First-principles data

Ni5Ga6(001) in Immm, 17.8 Å film by GAM (remark: doubtful: it includes the strain energy of another functional's geometry) => surface energy 1.51 J/m2
beta′-MoO3 by BEEF-vdW (remark: doubtful: it includes the strain energy of another functional's geometry) => formation energy -1.97 eV/atom; vs experiment: MoO3 (Pnma): formation enthalpy = -744.6 kJ/mol (298 K)
UTcC2(001) in Pnma, 11.0 Å film by HSE06 => work function 4.82 eV
Mg2InAl3O8 in C2/m, neutral Vac(Al) (4-fold site), 28-atom cell, from the pure elements by GGA-PBEsol => formation energy 12.15 eV
PdZn5 in Amm2, (110) surface, 3.5 Å film by GGA-PBEsol (remark: doubtful) => density of states within about 0.2 eV of the Fermi level 0.365 states/eV per atom
Co2WSiGe in Cmcm by LDA => formation energy -0.03 eV/atom
Hf3Pt2NiAl3(10-10) in P-62m, 12.2 Å film by LDA => work function 3.88 eV
NaAgTl2F6 in R3, Br substituting for F (2-fold site), 1 in 18 by r²SCAN => substitution energy 1.70 eV